the monoclinic CuGeSiP3 (010) surface in #8 (7.5-Å-thick slab) was studied in BEEF-vdW, where its EA equals 5.3 eV.

Within PBEsol, a (110) film of LaNi3Zn2 (about 12 Å thick (on the ordered crystal's own axes)) is found to have an a-axis lattice constant of 4.957 Å, a cell parameter along the b axis of 6.185 Å, a mean nearest-neighbour (NN) spacing of 2.443 Å and a thickness between the outermost atoms of 10.80 Å.

Within rVV10, an In atom occupying a Pt lattice site (site 2 of 2) in trigonal TiPt2S5Se in #156 (12.5% In doping) is found to have a density of states N(E) averaged over approximately EF ± 0.4 eV of 0.297 states/eV per atom.

Within r²SCAN, neutral H at an interstitial site in tetragonal La2Zn3MnGe4 in #115 (30 atoms/cell) is found to have a density of states N(E) averaged over approximately EF ± 0.4 eV of 0.323 states/eV per atom, an electron spin polarization in an energy window around EF of -32.91 %, a net magnetic moment of the simulation cell (spin only) of 10.84 μB and a maximum local spin moment of 3.811 μB.